zircon (ZrSiO4), P_i migration, path: the lowest for long-range travel along one line, charge -1 by r2SCAN (remark: not checked against measurements) -> migration barrier 0.84 eV
SrTiO3 with the perovskite structure, (110) film at +3% biaxial strain, space group Cc, pseudocubic axes a ≤ b, single domain at 0 K and fixed strain by LDA (remark: the same calculation in r2SCAN+rVV10 missed its lab check; seems to include a switch that may be irreversible; the cell is polar, so this may be a frozen ferroelectric's response; omits the quantum motion that keeps real SrTiO3 non-polar) -> effective out-of-plane k value over ±1 MV/cm 221, out-of-plane induced polarization at 1 MV/cm 19.44 μC/cm2, energy density ∫E dP on charging to 1 MV/cm along the surface normal 3.58 J/cm³